DFT results

B at a vacancy trap on the N sublattice of trigonal V2N (P-31m, trigonal) (most stable of the nonequivalent N vacancy sites) was studied in r2SCAN meta-GGA (remark: not checked against measurements; the lowest interstitial has a host atom off its site, which may take a high barrier to reach; in the undisturbed crystal it would dissolve less, bind to vacancies more strongly and perhaps move faster), where its log10 of the vacancy concentration per host atom required to trap 50% of the B at 100 °C equals -28.6, its log10 of the vacancy concentration per host atom required to trap 50% of the B at 400 °C equals -16.0 and its log10 of the vacancy concentration per host atom required to trap 50% of the B at 800 °C equals -10.1. B at a vacancy trap on the P sublattice of hexagonal MoP (P-6m2, hexagonal) was studied in PBEsol on rescaled r2SCAN geometries (remark: not checked against measurements), where its log10 of the vacancy concentration per host atom required to trap 50% of the B at 100 °C equals -58.3, its log10 of the vacancy concentration per host atom required to trap 50% of the B at 400 °C equals -32.5 and its log10 of the vacancy concentration per host atom required to trap 50% of the B at 800 °C equals -20.6.